First-principles data

Calculations on the (11-20) surface of Hg3SeTe2 (P3m1) (6.8 Å film) with DFT (PBEsol) yield a surface energy of 0.19 J m-2.
Calculations on a (112̄0) slab of AgTaO₃ (silver tantalate) (R3̄c) (10.9 Å thick film) with DFT-LDA yield a calculated minimum direct band gap of 1.761 eV.
Calculations on ReAg₂Cl₆ (R3̄) with r2SCAN meta-GGA yield a magnetic moment of 0.33 Bohr magnetons per atom.
Calculations on Zr substituting for Lu (ZrLu) in B2 LuAu (dopant: Zr, 25%) with DFT (PBE) yield a length of lattice vector a of 3.509 angstrom, a ⟨dNN⟩ (dopant site, 8-fold coordination) of 3.039 angstrom and a change in average atomic volume of -2.415 %.